| Crystal | Theory | Remark | Result |
|---|---|---|---|
| copper adatom on osmium (0001) | transition-state theory on r²SCAN+rVV10 | this method missed its lab check on barriers | rate constant k_hop(25 °C) per path, easiest direction 3.6e+09 s⁻¹; rate constant k_hop(100 °C) per path, easiest direction 1.3e+10 s⁻¹; rate constant k_hop(250 °C) per path, easiest direction 5.8e+10 s⁻¹ |
| single Mo adatom on Al(111) with Mg in a quarter of its top layer | transition-state theory on RPBE with r²SCAN+rVV10's prefactor | not checked against measurements; the adatom is metastable, as it's lower once it enters or rearranges the surface; functionals disagree on its spin; the added element's arrangement is assumed | rate constant k_hop(25 °C) per path, easiest direction 22 s⁻¹; rate constant k_hop(100 °C) per path, easiest direction 3800 s⁻¹; rate constant k_hop(250 °C) per path, easiest direction 1.3e+06 s⁻¹; rate constant k_hop(400 °C) per path, easiest direction 3.5e+07 s⁻¹ |
| a single Y adatom on Ag(111) | transition-state theory on PBEsol with r²SCAN+rVV10's prefactor | the same calculation in r2SCAN+rVV10 missed its lab check on barriers; only a scale, as the barrier is under 3 kT | rate constant k_hop(25 °C) per path, easiest direction 5.5e+11 s⁻¹; rate constant k_hop(100 °C) per path, easiest direction 6.7e+11 s⁻¹; rate constant k_hop(250 °C) per path, easiest direction 8.6e+11 s⁻¹; rate constant k_hop(400 °C) per path, easiest direction 9.8e+11 s⁻¹ |
| a single Mo adatom on Ta(110) with Mn in a quarter of its top layer | transition-state theory on r²SCAN+rVV10 with PBEsol's prefactor | not checked against measurements; the clean slab's structure differs between functionals; the added element's arrangement is assumed | rate constant k_hop(25 °C) per path, easiest direction 5.8e-10 s⁻¹; rate constant k_hop(100 °C) per path, easiest direction 1.4e-05 s⁻¹; rate constant k_hop(250 °C) per path, easiest direction 1.4 s⁻¹; rate constant k_hop(400 °C) per path, easiest direction 850 s⁻¹ |
| a single B adatom on Mo(100) | transition-state theory on RPBE | the same calculation in r2SCAN+rVV10 missed its lab check on barriers; the prefactor is assumed, and may be tenfold off | rate constant k_hop(25 °C) per path, easiest direction 6.4e-17 s⁻¹; rate constant k_hop(100 °C) per path, easiest direction 5.3e-11 s⁻¹; rate constant k_hop(250 °C) per path, easiest direction 0.00033 s⁻¹; rate constant k_hop(400 °C) per path, easiest direction 2.0 s⁻¹ |
| single Rh atom adsorbed on monolayer MoTe2 | transition-state theory on PBEsol with r²SCAN+rVV10's prefactor | the same calculation in r2SCAN+rVV10 missed its lab check on barriers | rate constant k_hop(25 °C) per path, easiest direction 9.2e-05 s⁻¹; rate constant k_hop(100 °C) per path, easiest direction 0.23 s⁻¹; rate constant k_hop(250 °C) per path, easiest direction 1800 s⁻¹; rate constant k_hop(400 °C) per path, easiest direction 250000 s⁻¹ |
| a single W adatom on two layers of pseudomorphic Ru on Rh(111) | transition-state theory on r²SCAN+rVV10 with PBEsol's prefactor | not checked against measurements; the slab's magnetism may be an artefact; the added element's arrangement is assumed | rate constant k_hop(25 °C) per path, easiest direction 13 s⁻¹; rate constant k_hop(100 °C) per path, easiest direction 2400 s⁻¹; rate constant k_hop(250 °C) per path, easiest direction 910000 s⁻¹; rate constant k_hop(400 °C) per path, easiest direction 2.5e+07 s⁻¹ |
| a single Cl adatom on Mg(0001) | transition-state theory on r²SCAN+rVV10 | this method missed its lab check on barriers | rate constant k_hop(25 °C) per path, easiest direction 2.5e+09 s⁻¹; rate constant k_hop(100 °C) per path, easiest direction 1e+10 s⁻¹; rate constant k_hop(250 °C) per path, easiest direction 5e+10 s⁻¹; rate constant k_hop(400 °C) per path, easiest direction 1.2e+11 s⁻¹ |